{"formula": "InGaS3", "sg": "Cm", "xc": "DFT (PBE)", "shortest distance between two atoms [Å]": 2.343}
{"formula": "HfTa2NbC4", "sg": "C2/m", "xc": "r2SCAN meta-GGA", "shortest distance between two atoms [Å]": 2.217}
{"formula": "SnSi3CGe3", "sg": "Cm", "xc": "DFT (PBE)", "shortest distance between two atoms [Å]": 1.919}
{"formula": "ordered Zr0.5Ti0.5O2", "sg": "P21/m", "xc": "DFT (PBEsol)", "shortest distance between two atoms [Å]": 1.786}
{"formula": "PtNi2", "sg": "P2/m", "xc": "DFT (PBEsol)", "shortest distance between two atoms [Å]": 2.506}
{"formula": "Ni3Sn2Sb2", "sg": "C2/m", "xc": "DFT (PBE)", "shortest distance between two atoms [Å]": 2.562}
{"formula": "In2GaAl2As5", "sg": "Cm", "xc": "DFT (PBEsol)", "shortest distance between two atoms [Å]": 2.443}
{"formula": "beta-AuSe", "sg": "C2/m", "xc": "DFT (PBEsol)", "shortest distance between two atoms [Å]": 2.446}
{"formula": "GaInAlN3", "sg": "C2/m", "xc": "DFT (PBEsol)", "shortest distance between two atoms [Å]": 2.060}
{"formula": "CoCu5", "sg": "P2/m", "xc": "DFT (PBEsol)", "shortest distance between two atoms [Å]": 2.473}
{"formula": "NiWO4", "sg": "P2/c", "xc": "DFT (PBEsol)", "remark": "not the ground state", "shortest distance between two atoms [Å]": 1.814}
{"formula": "ordered Sc0.6In0.4N", "sg": "C2/m", "xc": "DFT (PBE)", "shortest distance between two atoms [Å]": 2.233}
{"formula": "NbMo5", "sg": "P2/m", "xc": "DFT (PBE)", "shortest distance between two atoms [Å]": 2.699}
{"formula": "beta-LiAsSe2", "xc": "DFT (PBEsol)", "shortest distance between two atoms [Å]": 2.344}
{"formula": "YNbO4", "sg": "P2/c", "xc": "DFT (PBEsol)", "shortest distance between two atoms [Å]": 1.847}
{"formula": "NiAl5", "sg": "P2/m", "xc": "r2SCAN meta-GGA", "shortest distance between two atoms [Å]": 2.586}
{"formula": "ZrTiGeSi3", "sg": "C2", "xc": "DFT (PBEsol)", "shortest distance between two atoms [Å]": 2.595}
{"formula": "Ag2Ni3Sn2", "sg": "C2/m", "xc": "DFT (PBE)", "shortest distance between two atoms [Å]": 2.569}
{"formula": "CoPtSi2", "sg": "P21", "xc": "DFT (PBE)", "shortest distance between two atoms [Å]": 2.318}
{"formula": "In6P3Sb2As", "sg": "Cm", "xc": "DFT (PBEsol)", "shortest distance between two atoms [Å]": 2.545}
{"formula": "Ti2SiGe", "sg": "C2/m", "xc": "DFT (PBEsol)", "shortest distance between two atoms [Å]": 2.572}
{"formula": "ZnGeN2", "sg": "P21/c", "xc": "DFT (PBEsol)", "shortest distance between two atoms [Å]": 1.852}
{"formula": "Cu2InAlO4", "sg": "C2/m", "xc": "DFT-LDA", "shortest distance between two atoms [Å]": 1.815}
{"formula": "ordered In0.5Ga0.5N", "sg": "Cm", "xc": "DFT (PBEsol)", "shortest distance between two atoms [Å]": 1.924}
{"formula": "Pt2NiTe3(001)", "sg": "C2/m", "case": "7.6 Å thick film", "xc": "DFT (PBEsol)", "remark": "doubtful", "shortest distance between two atoms [Å]": 2.387}
{"formula": "SnGe2Se3", "sg": "Cm", "xc": "DFT (PBEsol)", "shortest distance between two atoms [Å]": 2.628}
{"formula": "IrCo2Ni", "sg": "P21/m", "xc": "DFT (PBE)", "shortest distance between two atoms [Å]": 2.441}
{"formula": "Si2CGe", "sg": "Cm", "xc": "DFT (PBEsol)", "shortest distance between two atoms [Å]": 1.900}
{"formula": "Li3GaAl2O6", "sg": "C2/m", "xc": "DFT (PBEsol)", "shortest distance between two atoms [Å]": 1.913}
{"formula": "WMo6", "sg": "C2/m", "xc": "DFT (PBE)", "shortest distance between two atoms [Å]": 2.737}
{"formula": "MgSnO2", "sg": "P21/m", "xc": "DFT (PBEsol)", "shortest distance between two atoms [Å]": 1.994}
{"formula": "Hf5ZrN6", "sg": "C2/m", "xc": "r2SCAN meta-GGA", "shortest distance between two atoms [Å]": 2.223}